Calculated properties

With rMS-RPBEl, we obtain for rhombohedral MgLa2FeSe3S3 [R3] (remark: doubtful: it includes the strain energy of another functional's geometry) a mixing enthalpy with respect to R-3 MgLa2FeS6 and R-3 MgLa2FeSe6 of 7.734 meV atom⁻¹.